Calculated properties

## NbNi3 in Pmmn
anisotropic Eliashberg theory in PBEsol results
anisotropic Eliashberg Tc: 0.0 K